Computed values

HSE06 hybrid DFT predicts that a Ga vacancy with added 2 H near the interface of SiO2 on the polar faces of GaN (3.3 Å into the GaN from interface 1, the Ga face, (0001), of GaN against SiO2) (remark: one site in one model; not checked against measurements) has a passivation energy ΔE_pass w.r.t. molecular H2 at E_F − E_VBM = E_g/2 in GaN (< 0 if exothermic) of -5.20 eV.
HSE06 hybrid DFT predicts that an O dangling bond (backed by one Si) with added H near the interface of SiO2 on Si(001) under 1.5% biaxial tension (5.4 Å into the amorphous SiO2 from interface 1) (remark: one site in one model; a lower structure may be missing; this method missed its lab check) has a defect passivation energy with chemical potentials set by H2 molecules (Fermi energy at Si midgap, negative if exothermic) of -2.50 eV.
HSE06 hybrid DFT predicts that a Si vacancy with added 2 H near the interface of pseudomorphic Si0.5Ge0.5 on Si(001) (3.4 Å into the Si from interface 1) (remark: one site in one model; not checked against measurements) has a passivation energy ΔE_pass w.r.t. molecular H2 at E_F − E_VBM = E_g/2 in Si0.5Ge0.5 (< 0 if exothermic) of -1.41 eV.
HISS gives a C vacancy with added 4 H near the interface of SiO2 on the polar faces of 4H-SiC (3.8 Å into the 4H-SiC from interface 1, the Si face, (0001), of 4H-SiC against SiO2) (remark: one site in one model; not checked against measurements) a ΔE_r for passivation at E_F = (E_c + E_v)/2 of 4H-SiC (atoms exchanged with H2 molecules, negative = exothermic) of -0.88 eV.